First-principles data

1. single Ir adatom on a 1.5% biaxially compressed Ir(111) surface: DFT-PBEsol (remark: not checked against measurements) lowest-barrier direction's hop activation energy 0.333 eV